DFT results

r2SCAN run on In2VO8As (Pmma) finished: bulk modulus B = 85 GPa